Simulation summary

[r2SCAN] Ti2Mo5 (R-3m), (0001) surface, 6.4 Å film: mean distance to the nearest neighbour = 2.573 Å, distance between the film's outermost nuclei = 4.903 Å, shortest distance between two atoms = 2.451 Å